Simulation summary

1. GeTi2O6 (C222): GGA-PBE (remark: doubtful) me* 1.58 m_0
2. YAl2Ge2 (P-3m1): WC DOS near EF (about ±0.2 eV) 0.311 states/eV per atom
3. Li3Br2I (I4/mmm): MACE-MPA-0 (machine-learned potential) incompressibility 21 GPa
4. TiZrCu (I4mm): GGA-PBEsol formation energy -0.12 eV/atom
5. ThSi (P63/mmc), started as wurtzite: GGA-PBEsol calculated energy gap 0.00 eV
6. LaAlTa2S8 (Cm): GGA-PBE d_min(La–first shell) 2.842 Å, maximum first-shell La–neighbour separation r_max 3.055 Å
7. spinel Ni3O4, +1.2% shear strain between [001] and [110]: GGA-PBE DOS near EF (about ±0.4 eV) 0.619 states/eV per atom
8. GaAl7P8 (Pm), -2% uniaxial strain along [010]: r²SCAN hole effective mass (harmonic mean over directions) 0.439 m_0, E_strained − E_unstrained 3.675 meV/atom, uniaxial stress σ (positive in tension) -2.888 GPa
9. PbSi2C3 (P3m1): GGA-PBEsol (remark: doubtful: it includes the strain energy of another functional's geometry) formation energy 0.53 eV/atom
10. W3MoSe8 (Cmcm): LAK (remark: doubtful: it includes the strain energy of another functional's geometry) energy relative to the Pmm2 ordering -0.563 meV/atom
11. InGa2Sb2As (P3m1), -0.5% biaxial strain in the (11-20) plane: GGA-PBEsol cell length a 4.304 Å, lattice constant c 10.58 Å, volumetric mass density 5.578 g cm⁻³, average nearest-neighbor distance 2.609 Å, d_min(In–first shell) 2.622 Å, maximum first-shell In–neighbour separation r_max 2.736 Å
12. WNb6 (Fmmm): GFN1-xTB (tight binding) mean atomic volume 18.5 Å3/atom
13. Sb2Se3, 2D sheet: PET-OMAD-S (machine-learned potential) mean in-plane stiffness (2D Young's modulus) 44.50 N/m
14. NaGeNO (Pca21), +3% shear strain between [001] and [010]: HSEsol calculated minimum direct energy gap 4.408 eV
15. zinc-blende InAs (F-43m), +2% uniaxial strain along [111], other dimensions held: PET-MAD-S 1.6+D3(BJ) (machine-learned potential) frequency of the lowest Γ-point optical mode (negative values denote imaginary frequencies) 203.6 cm⁻¹
16. HfMo3N4 (Cmmm): GGA-PBEsol (remark: doubtful: it includes the strain energy of another functional's geometry) formation energy -0.68 eV/atom